Simulation summary

r2SCAN gives the recoil ejection of SiH2 from the surface of Si(111):H (1 H per top Si) + 1.7 HCl/nm² (center-of-mass impulse on SiH2 along the outward normal, with its Si atom 0.93 Å below the highest atom and 2 Si-Si bonds to the substrate, cell area 1.15 nm², T = 0 K) (remark: Bader's method divides the host's own bonds unreliably) a pre-kick Bader charge of the kicked Si of 1.37 e and a mean Bader charge ⟨q_Si⟩ of its bonding partners before the recoil of 0.55 e.
r2SCAN predicts that the recoil ejection of SiF3 from the surface of (2×1)-reconstructed Si0.5Ge0.5(100) surface with one H bonded to each dimer atom and 3.3 HF per nm² added afterward (1.22 nm² cell, 0 K, initial velocity along the outward normal given to the whole SiF3 unit, which is anchored by 1 Si-Ge bond and whose Si sits 1.40 Å below the top atom) (remark: Bader's method divides the host's own bonds unreliably) has a pre-kick Bader charge of the kicked Si of 2.45 e and a mean Bader charge ⟨q_Ge⟩ of its bonding partners before the recoil of 0.21 e.